DFT results

Sc₄Cu₂ZnAl [R3̄m, #166] was studied in r2SCAN, where its Sc–Zn nearest-neighbor distance equals 2.80 Å, its Sc–Cu nearest-neighbor distance equals 2.81 Å and its Sc–Al nearest-neighbor distance equals 2.88 Å.
The 119Sn Mössbauer spectrum of HfNi15Sn4 [P4/mmm] was studied in r2SCAN, where its mean IS (vs. CaSnO₃ or SnO₂) equals 1.40 mm/s.
Within r2SCAN, Ca2RhAs2 [C2/m] is found to have a bulk modulus of 62 GPa.
Within r2SCAN, CaPd2Zn9 [I41/amd] is found to have a worst-axis resistivity scaling figure of merit ρ0 × λ of 15.6 ×10⁻¹⁶ Ω m².
Within r2SCAN, TaNbMo3 [C2/m] is found to have an interband contribution to ε2 at 3 eV of 20 and an interband contribution to ε2 at 5 eV of 21.
EuHAt [P4/nmm, #129] was studied in r²SCAN+rVV10, where its magnetic moment per atom equals 2.33 μB/atom.
Within r²SCAN+rVV10, RbLiTcCl6 [P-31c] is found to have a Rb-site Vzz of -3.74 ×10²¹ V/m², a η of the EFG at Rb of 0.00, a magnitude of e²qQ/h at the Rb site of 12.1 MHz, a position of the highest-frequency peak in the rubidium NQR spectrum of 6.04 MHz, a Li-site Vzz of 0.011 ×10²¹ V/m² and a η of the EFG at Li of 0.03.
Within r2SCAN, TiGaAl [Cmcm, #63] is found to have a magnetic moment per atom of 0.00 μB/atom.
Within r2SCAN, Ti2FeGe2 [P4/mbm] is found to have a stiffness matrix element C11 of 232 GPa, a stiffness matrix element C12 of 76.5 GPa, a stiffness matrix element C13 of 109 GPa, a stiffness matrix element C33 of 214 GPa, a stiffness matrix element C44 of 117 GPa and a stiffness matrix element C66 of 101 GPa.
Within r²SCAN+rVV10, Y₆ZnTe₃Se₂ [C2/m, #12] is found to have an unscreened Drude plasma frequency ħω_p of 3.16 eV, a minimum unscreened plasma energy over polarizations of 2.66 eV, a position of the lowest plasmon resonance of 15.82 eV, a solar absorptivity of the opaque material of 60 %, a daylight transmittance of a 10 nm film of 53 % and a hyperbolic bandwidth of 0.00 eV.
La₂PdPt₃P₄ [P4̄m2, #115] was studied in r2SCAN, where its interband contribution to ε2 at 0.5 eV equals 35, its interband contribution to ε2 at 0.75 eV equals 31, its interband contribution to ε2 at 1 eV equals 29, its interband contribution to ε2 at 1.25 eV equals 22, its interband contribution to ε2 at 1.5 eV equals 15 and its interband contribution to ε2 at 2 eV equals 14.
Within r2SCAN, Ca₅Ag₂Zn [I4/mcm, #140] is found to have an unscreened Drude plasma frequency ħω_p of 3.21 eV, a minimum unscreened plasma energy over polarizations of 3.12 eV, a position of the lowest plasmon resonance of 4.12 eV, a photon-energy span of the clear window above the plasmon of 0.00 eV, a localised surface plasmon Q factor (−ε1/ε2) for 633 nm light of 1.6 and a solar absorptivity of the opaque material of 25 %.